DFT results

We ran GGA-PBEsol on Ge substituting for Sb (site 2 of 4) in In3Al2PSb4 in R3m (1 in 16) and found that its substitution energy is 0.52 eV.

When a neutral tungsten monovacancy in Pd2W in Immm (calculated in a cell of 27 atoms) is calculated with PBEsol+DMFT, the largest lasting moment of a d shell in the paramagnet is 0.021 μB and the largest instantaneous moment of a d shell is 0.817 μB.

We ran r²SCAN+rVV10 on ordered MoS1.5Te0.5 in Pmc21 and found that its volume is 20.0 Å³ per atom.

We ran MACE-MPA-0 (machine-learned potential) on a neutral palladium monovacancy (site 5 of 5) in GaPd14Mn in P4/mmm (relative to the pure elements, supercell of 32 atoms) and found that its defect formation energy is 1.24 eV.

We ran r²SCAN+SOC on a neutral copper monovacancy (site 1 of 2) in ZnCu6Pt in P4/mmm (relative to the pure elements, supercell of 32 atoms) and found that its defect formation energy is 1.08 eV.

We ran r²SCAN on AuRu2Sc3 in P4/mmm and found that its energy of formation is -0.77 eV per atom.

We ran r²SCAN on Ni4Mn4Pd4CoFe3 in P2/m (remark: doubtful: it includes the strain energy of another functional's geometry) and found that its energy of mixing from CoPdMnNi and FePdMnNi in the R-3m structure is -48.56 meV/atom.

When a neutral O interstitial in In7AlN8 in P3m1 (48-atom cell, from the pure elements) is calculated with MACE-MPA-0 (machine-learned potential), the defect formation energy is -1.11 eV.

When CoTiGe in Cmc21 is calculated with HSE, the theoretical band gap is 0.00 eV.

When Sn2BaO3 in C2 is calculated with HSE, the theoretical widest gap near the Fermi level is 2.427 eV and the theoretical gap between filled and empty levels is 2.427 eV.

We ran GGA-PBEsol on a neutral Pd vacancy (site 2 of 2) in Mg4Pd3Au in R-3m (32-atom cell, from the pure elements) and found that its defect formation energy is 1.33 eV.

When Co2AgCu in I4/mmm is calculated with HSE, the theoretical band gap is 0.00 eV.

When a freestanding sheet of ordered Sn0.5Ge0.5Sb2Te4 in C2/m (2-layer-thick film) is calculated with rev-vdW-DF2, the ionization potential is 4.81 eV.

When FeLaSi3 in I4mm is calculated with r²SCAN, the lattice constant a is 4.166 Å, the lattice constant c is 9.766 Å, the density is 5.465 g/cm³, the mean distance to the nearest neighbour is 2.421 Å and the shortest distance between two atoms is 2.251 Å.

When Mo11V(001) surface in Immm (19.8-Å-thick slab) is calculated with LDA, the work function is 4.45 eV.

We ran SG4 on Y4Sb3Te in Cmmm (remark: doubtful: it includes the strain energy of another functional's geometry) and found that its energy of formation is -1.26 eV per atom.

When a neutral boron interstitial in PdTa2 in P4/nmm (calculated in a cell of 24 atoms) is calculated with GGA-PBEsol, the density of states within about 0.4 eV of the Fermi level is 0.733 states/eV per atom.

When a (10-10) slab of CoFe3Ta2 (thickness: approx. 12 Å, indexing: ordered cell) is calculated with GGA-PBEsol, the density of states within about 0.2 eV of the Fermi level is 1.279 states/eV per atom, the spin polarisation near the Fermi level is -2.80 % and the largest spin moment on one atom is 1.970 μB.

When SnTi4C2Se(11-20) surface in P-6m2 (8.0-Å-thick slab) is calculated with PET-OMat-S (machine-learned potential), the surface energy is 1.87 J/m².

When SnV2ZrSe8 in C2 is calculated with LDA, the net moment is 0.14 μB per atom.

When ordered Ba1.5Ca0.5SrFeO6 in P-4 is calculated with HSE (remark: doubtful), the net moment is 0.40 μB per atom.

We ran MACE-MPA-0 (machine-learned potential) on RhCo2Nb3 in Cm and found that its volume is 14.9 Å³ per atom.

When CdLiCsTe2(100) surface in I-4m2 (4.6-Å-thick slab) is calculated with HSE, the theoretical smallest direct gap is 2.807 eV.

We ran HSEsol on SrGeV2O8(100) surface in C2/m (4.2-Å-thick slab) and found that its theoretical smallest direct gap is 2.578 eV.

We ran HSE on neutral titanium on the chromium site in Cr2Ti2C3N in R-3m (calculated in a cell of 32 atoms) and found that its density of states within about 0.4 eV of the Fermi level is 0.259 states/eV per atom.

When the (101) surface of Pt3Ag2 in I4/mmm (8.3 Å film) is calculated with optB88-vdW (remark: doubtful: it includes the strain energy of another functional's geometry), the surface energy is 1.59 J/m².

When NbHf3CN2(100) surface in Imm2 (11.1-Å-thick slab) is calculated with optB88-vdW (remark: doubtful: it includes the strain energy of another functional's geometry), the surface energy is 1.94 J/m².

When Ag2Ca3F8 in P2/m is calculated with r²SCAN, the theoretical band gap is 2.65 eV.

We ran r²SCAN+SOC on Nb substituting for Pd in δ-Pd2Al3 in P-3m1 (1 in 18) and found that its substitution energy is 3.71 eV.

We ran SCAN+rVV10 on ZnCuCsSe2 in Cmme and found that its energy of formation is -0.81 eV per atom.

When Cu2AgPd3(10-10) surface in P-3m1 (9.4-Å-thick slab) is calculated with LDA, the theoretical band gap is 0.00 eV.

We ran r²SCAN on a zirconium substitutional on niobium (15-fold site) in Sn2AlNb5 in C2/c (on 1 of 20 sublattice sites) and found that its substitution energy is -0.45 eV.